Simulation summary

formula  space group  case  method  remark  result
3-layer stack of GaSe in AbbA CaaC AccA stacking  -  registry given bottom first, anions in caps  LDA  not checked against measurements  valence band maximum relative to the vacuum above -5.427 eV; conduction band minimum relative to the vacuum above -4.086 eV
the gas-phase dissociation PHF⁺ → PH + F⁺  -  -  ωB97M-V//ωB97X-D3(BJ)  not checked against measurements  dissociation energy at 0 K 12.97 eV
gas-phase dissociation Ti(C5Me5)(OMe)2 → Ti(C5Me5)(OMe) + OCH3  -  -  PBE0-D3(BJ)//ωB97X-D3(BJ)  not checked against measurements  bond dissociation energy at 0 K 4.32 eV
BH2OCH(CH2N(CH3)2)(CH3) adsorbed on Ni(111)  -  -  rev-vdW-DF2  -  shortest bond from adsorbate B to surface Ni 2.01 Å; shortest bond from adsorbate H to surface Ni 1.54 Å; shortest bond from adsorbate N to surface Ni 2.19 Å; longest B-H bond length within the adsorbate 1.44 Å; B-O bond length within the adsorbate 1.40 Å; O-C bond length within the adsorbate 1.44 Å
gaseous Ga(allyl)  -  name: (allyl)gallium  ωB97M-V//ωB97X-D3(BJ)  -  C 2p share of the orbital emptied by vertical ionization 73 %; Ga 4p share of the orbital emptied by vertical ionization 16 %; Ga 4s share of the orbital emptied by vertical ionization 5 %; root-mean-square radius of the orbital emptied by vertical ionization 1.9 Å
rutile TiO2  P42/mnm  vacancy of Ti, charge -4, atom: O with 2 Ti at 1.80 to 1.81 Å, 2.1 Å from the defect  HSE06 ΔSCF on r2SCAN geometries  such values missed their lab check  core-level O 1s binding-energy shift (relative to the perfect crystal) -0.54 eV
HfN  Fm-3m  H at a vacancy trap on the Hf sublattice  RPBE on rescaled r2SCAN geometries  not checked against measurements  log10 of the vacancies per host atom needed to trap half of the H (100 °C) -5.2; log10 of the vacancies per host atom needed to trap half of the H (400 °C) -3.4; log10 of the vacancies per host atom needed to trap half of the H (800 °C) -2.6
SiN(C(CH3)(NCH3))(CH3)/Ru(10-15)  -  -  rev-vdW-DF2  -  shortest bond from adsorbate N to surface Ru 2.08 Å; shortest bond from adsorbate Si to surface Ru 2.40 Å; longest C-N bond length within the adsorbate 1.47 Å; C-C bond length within the adsorbate 1.50 Å; N-Si bond length within the adsorbate 1.80 Å
amorphous In-Ga-Zn oxide (In:Ga:Zn = 3:1:2)  -  O atom (bonded to 1 In, 1 Ga and 1 Zn; 3.17 Å from the defect) at an O vacancy (charge +2; the missing O was bonded to 3 In and 1 Zn; nearest metals In at 2.4 Å, In at 2.5 Å, In at 2.6 Å, Zn at 2.8 Å and In at 3.5 Å)  LAK on r2SCAN geometries  such values missed their lab check; a learned potential made the glass  quadrupole coupling C_Q of ¹⁷O -3.30 MHz
wurtzite AlN with B on 4.17% of the cation sites  -  (0001) film at +3% biaxial strain, one quasi-random Al46B2N48 cell, single domain  LDA  not checked against measurements  elastic constant C11 349 GPa; elastic constant C12 104 GPa; elastic constant C13 113 GPa; elastic constant C33 284 GPa; elastic constant C44 128 GPa
amorphous SiO2 with 4.1 OH per nm²  -  band of the symmetric C-H stretch of CH2 bonded to two C (mixed with the symmetric C-H stretch of CH2 bonded to C and Si; one mode per cell) at the reacting site after the step O-H* + Si(nPr)Cl3 → O-Si(nPr)Cl2* + HCl, 1.5 nm² cell  rev-vdW-DF2  such values missed their lab check in r2SCAN+rVV10; one small patch, and a learned potential made the glass; the product may have lower forms  harmonic wavenumber 2933 cm-1
SiH2SiH2 on the Si-terminated C49-TiSi2(021) surface (a < c < b)  -  -  rev-vdW-DF2  this method missed its lab check  formation energy (against SiH4(g) and H2(g)) -1.65 eV
reaction of SiBr4 with SiH4 to form SiH3SiBr3 and HBr in the gas phase  -  -  ωB97M-V//ωB97X-D3(BJ)  not checked against measurements  activation enthalpy at 298 K (from separated reactants, singlet path) 254.2 kJ/mol
clean TiN (100) facet  -  MoCl5 adsorbed on a full inhibitor layer of acetylacetone (enol) (bound by Hacac → C5H7O2* + ½ H2; 3.4 per nm²), less one molecule per cell,, 1.78 nm² surface unit cell  transition-state theory on r2SCAN+rVV10  not checked against measurements; with estimated vibrations  Arrhenius activation energy of molecular desorption (400 °C) 3.71 eV; log10 of the prefactor of molecular desorption in s⁻¹ (400 °C) 19.3; log10 of the rate constant of molecular desorption in s⁻¹ (250 °C) -16.5; log10 of the rate constant of molecular desorption in s⁻¹ (400 °C) -8.5; log10 of the rate constant of molecular desorption in s⁻¹ (550 °C) -3.4
melt-quenched amorphous InGaZnO4 (quench rate 270 K/ps)  -  In atom (with a share of the trapped electrons; neighbours O at 2.15, 2.22 and 2.33 Å; nearest metal Zn at 3.01 Å; 2.03 Å from the defect) at an O vacancy holding one H (charge -1; as H on metal; the missing O was bonded to 2 In and 1 Ga; nearest metals Zn at 1.7 Å, In at 2.0 Å, In at 2.5 Å, Zn at 3.0 Å and Ga at 3.5 Å)  r2SCAN ΔSCF  not checked against measurements; a learned potential made the glass; it may ionize in a larger cell; metals trap two of the electrons, and in HSE06 such forms are almost never as stable as charge +1; without the cell's charged background, about 0.2 eV higher per unit of positive charge  core-level In 3d binding-energy shift (relative to its element's mean in the defect-free film) -0.99 eV
gas-phase reaction GaMe2(NSi2H6) → GaMe2 + NSi2H6  -  NSi2H6: disilylamido  PBE0-D3(BJ)  not checked against measurements  bond dissociation enthalpy at 298 K 405.7 kJ/mol; reaction entropy at 298 K and 1 bar 191 J/(mol K)
gas-phase reaction [La(NH2)3]2 → 2 La(NH2)3  -  -  ωB97M-V//PBE0-D3(BJ)  not checked against measurements  dissociation enthalpy at 298 K 235.9 kJ/mol; Gibbs energy of reaction at 298 K and 1 bar 179 kJ/mol; Gibbs energy of reaction at 500 K and 1 bar 139 kJ/mol; Gibbs energy of reaction at 700 K and 1 bar 101 kJ/mol
HfGe2  Cmcm  r2SCAN structure, axes c < a < b  r2SCAN+SOC + Boltzmann transport with a constant relaxation time  the same calculation in r2SCAN missed its lab check on Hall coefficients for a constant mean free path; so anisotropic that a polycrystal's value can lie far from the mean  ordinary weak-field Hall coefficient at 295 K (negative if electron-like) (field along a) -22.5 ×10⁻¹⁰ m³/C; ordinary weak-field Hall coefficient at 295 K (negative if electron-like) (field along b) -4.78 ×10⁻¹⁰ m³/C; ordinary weak-field Hall coefficient at 295 K (negative if electron-like) (field along c) -25.7 ×10⁻¹⁰ m³/C; ordinary weak-field Hall coefficient at 295 K (negative if electron-like) (averaged over directions) -17.7 ×10⁻¹⁰ m³/C
bare (110) face of tungsten  -  trichloro(cyclopentadienyl)hafnium adsorbed on a full inhibitor layer of acetylacetone (enol) (bound by Hacac → C5H7O2* + ½ H2; 2.7 per nm²), less one molecule per cell,, 1.48 nm² surface unit cell  rev-vdW-DF2//r2SCAN+rVV10  not checked against measurements  molecular adsorption energy (negative if bound) -2.18 eV
4H-SiC  P63mc  vacancy of Si next to interstitial H, 4H polytype, charge -3, Cs symmetry, local vibrational mode: the highest of 3 found about its light atoms, mainly a stretch of C-H  HSE06 at r2SCAN's lattice  further local modes may be missing  harmonic wavenumber 2947 cm-1
aqueous reaction HF + H14OSi9 (SMILES O[Si]12[SiH2][SiH]3[SiH2][SiH]([SiH2][SiH]1[SiH2]3)[SiH2]2) → H15FOSi9 (SMILES O[Si]1(F)[SiH2][SiH]2[SiH2][SiH2][SiH2][SiH]([SiH2]2)[SiH2]1)  -  undissociated solutes at 1 mol L⁻¹ in pure water, no explicit solvent molecules  ωB97M-V/C-PCM//B3LYP-D4  checked against only a few measurements  Gibbs energy of reaction at 25 °C -107.3 kJ/mol
one Cl atom replacing one O atom in amorphous In-Ga-Zn oxide (In:Ga:Zn atomic ratio 4:1:1)  -  first shell of the O site before the defect is introduced: Zn at 2.02 Å, In at 2.16, 2.16 and 2.39 Å  HISS  a learned potential made the glass; not checked against measurements; one site in one model  transition level below conduction band (+1/-1) -0.71 eV
gas-phase dissociative ionization e⁻ + ZnEt(OSiH3) → Zn(OSiH3) + C2H5⁺ + 2 e⁻  -  -  PBE0-D3(BJ)//ωB97X-D3(BJ)  not checked against measurements  thermochemical threshold energy at 0 K 11.06 eV
amorphous Al2O3 with 7.2 OH per nm²  -  reaction Mo(CO)6 → Mo(CO)5* + CO at a full inhibitor layer of ethanethiol (bound by EtSH + OH* → C2H5S* + H2O; 4.5 per nm²), less one molecule per cell,, 1.11 nm² cell  HSE06-D3(BJ)//r2SCAN+rVV10  not checked against measurements; one patch of a glass that a learned potential made; the slab has a lower form  transition-state energy (relative to the separated reactants) 0.51 eV; activation barrier (from the adsorbed state) 1.26 eV; reaction energy (from the separated reactants to the adsorbed products) 0.16 eV; reaction energy (from the separated reactants to the separated products) 0.17 eV
regular Si–Si pair bond in the near-interface region of SiO2 on Si(001)  -  0.2 Å into the amorphous SiO2 from interface 2, total charge 0, reaction: Si-Si + HF → Si-F + H-Si  r2SCAN  one path at one site in one model; not checked against measurements  energy of the initial state relative to the neutral site alone and HF in the gas 0.98 eV; energy of the transition state relative to the neutral site alone and HF in the gas 1.84 eV; energy of the final state relative to the neutral site alone and HF in the gas -0.28 eV
dissociation of adsorbed C2H4 into adsorbed CH2CH and H on CH3C-precovered Rh(111) (6.0 CH3C per nm²)  -  1.01 nm² surface supercell  harmonic transition-state theory on rev-vdW-DF2  this method missed its lab check on clean surfaces' barriers; any barrier to entering the layer is left out  log10 of the reaction probability per collision from the gas (300 °C, if the layer doesn't block it) -0.7
Ru(0001)/a-SiO2/Ru(0001) stack with 1.1 additional O atoms per nm²  -  interface index 1  LAK  one small model of the interface; the same calculation in HSE06 failed its lab check  electron barrier from the Fermi level to the oxide's CBM 2.76 eV
hydroxylated m-ZrO2(-111) [4.5 bridging OH nm⁻², 4.5 OH nm⁻² → Br]  -  surface unit cell of 1.33 nm²  r2SCAN+rVV10  -  mean Bader charge (added Br bonded to 2 Zr) -0.64 e; mean Br-Zr bond length (added Br bonded to 2 Zr) 2.822 Å
gaseous MoCp2(NH2)2⁺  -  doublet, rearranged, cation of: diamidobis(cyclopentadienyl)molybdenum  ωB97X-D3(BJ)  -  Hirshfeld charge on the Mo atom 0.58 e; Hirshfeld spin population on the Mo atom 0.64
the gas-phase ion-pair formation e⁻ + CNMe → CH2NC⁺ + H⁻ + e⁻  -  parent molecule: methyl isocyanide  CCSD(T)//ωB97X-D3(BJ)  not checked against measurements  thermochemical threshold energy at 0 K 12.72 eV
amorphous Ga-Zn-O with Ga:Zn = 2:1  -  Ga atom (neighbours O at 1.86, 1.88, 1.95 and 2.02 Å; H at 1.74 Å; nearest metal Ga at 2.86 Å; 1.63 Å from the defect) at an O vacancy holding two H (charge +2; as one H on metal and a hydroxyl; the missing O was bonded to 3 Ga; nearest metals Ga at 1.6 Å, Ga at 2.0 Å, Ga at 2.7 Å, Ga at 3.4 Å and Ga at 3.4 Å)  LAK ΔSCF on r2SCAN geometries  not checked against measurements; a learned potential made the glass; includes a lasting rearrangement of the glass; without the cell's charged background, about 0.2 eV higher per unit of positive charge  core-level Ga 2p binding-energy shift (relative to its element's mean in the defect-free film) 0.49 eV
hydroxylated rutile SnO2(110), with 4.7 terminal OH and 4.7 bridging OH per nm²  -  inhibitor layer of (dimethylamino)trimethylsilane (bound by SiMe3(NMe2) + H* → SiC3H9* + C2H7N), 1.29 nm² surface unit cell  rev-vdW-DF2//r2SCAN+rVV10  r2SCAN+rVV10 missed its lab check on layers' densities and losses; this layer may not form  saturation coverage (until sites run out or further molecules gain over 0.5 eV less than the first) 2.3 molecules per nm²